a-InGaZnO4, Ga atom (bonded to 4 O; 2.80 Å from the defect) at an O vacancy (charge +2; the missing O was bonded to 1 In, 2 Ga and 1 Zn; nearest metals Ga at 2.3 Å, In at 2.4 Å, Ga at 2.5 Å, Ga at 2.8 Å and Zn at 2.9 Å) by LAK on r2SCAN geometries (remark: such values missed their lab check; a learned potential made the glass) -> ⁷¹Ga quadrupolar coupling constant C_Q 12.9 MHz